## AlCa2Si, (010) slab, ca. 11 Å thick, in the ordered crystal's own setting, outermost Ca sites occupied by Sr
HSE06 results
computed VBM–CBM gap: 0.0 eV